First-principles data

According to mBEEF, tetragonal Zr7Au in P4/mmm (on the lattice of Nb7Au) has an electronic density of states near the Fermi level (within about 0.2 eV) of 0.828 states/eV per atom.

At the optPBE-vdW level, rhombohedral In5N3P2 in R-3m (remark: doubtful) shows an electronic density of states near the Fermi level (within about 0.2 eV) of 0.255 states/eV per atom.